DFT (PBEsol) predicts that ZnCuNiY [R3m] has a calculated band gap of 0.00 eV.

PET-OMat-S+D3(BJ) (machine-learned potential) gives 1T-HfS₂ [P3̄m1] (external pressure of 1 GPa) a mean phonon thermal conductivity κ_ph at a temperature of 300 K of 12.18 W/m-K, an in-plane (⊥ c) lattice thermal conductivity at 300 K of 16.15 W/m-K, a κ_L,c(300 K) of 4.249 W/m-K and an isotopically pure lattice thermal conductivity κ_pure at 300 K, averaged over x, y and z of 12.28 W/m-K.